Computed values

1. ScLuAl2O6 (space group P-3m1): DFT (r2SCAN) minimum optical phonon frequency ω_min at the Γ point (imaginary modes negative) 107.4 cm-1
2. rhombohedral GeTe, biaxially strained by -0.8% in the (10-10) plane: DFT (PBEsol) minimum optical phonon frequency ω_min at the Γ point (imaginary modes negative) 65.62 cm-1
3. ordered Ga0.5Al0.5P (space group #160): PET-OMat-S (machine-learned potential) minimum optical phonon frequency ω_min at the Γ point (imaginary modes negative) 74.39 cm-1
4. SrAl2SnO6 (space group #44): rigid-ion Morse (force field) minimum optical phonon frequency ω_min at the Γ point (imaginary modes negative) -75.60 cm-1
5. ordered CaZr0.5Ti0.5O3 (space group #160): SevenNet-0 (machine-learned potential) minimum optical phonon frequency ω_min at the Γ point (imaginary modes negative) -201.9 cm-1
6. Sc2Te2Se (space group #119): SevenNet-0 (machine-learned potential) minimum optical phonon frequency ω_min at the Γ point (imaginary modes negative) 25.36 cm-1
7. ordered TiGa0.5Al0.5 (space group #65), uniaxial [010] strain of +1.5%: PET-OMat-S (machine-learned potential) minimum optical phonon frequency ω_min at the Γ point (imaginary modes negative) 123.3 cm-1
8. CsKNO8Cl (space group #119): SevenNet-0 (machine-learned potential) minimum optical phonon frequency ω_min at the Γ point (imaginary modes negative) 12.07 cm-1
9. Zn5Se2Te3 (space group Cm): SevenNet-0 (machine-learned potential) minimum optical phonon frequency ω_min at the Γ point (imaginary modes negative) 46.22 cm-1
10. In6AlN7 (space group C2/m): SevenNet-l3i5 (machine-learned potential) minimum optical phonon frequency ω_min at the Γ point (imaginary modes negative) -249.4 cm-1
11. NiFe2 (space group #225): RPBE minimum optical phonon frequency ω_min at the Γ point (imaginary modes negative) 217.6 cm-1
12. CuS (space group #131): DFT (PBEsol) minimum optical phonon frequency ω_min at the Γ point (imaginary modes negative) 124.3 cm-1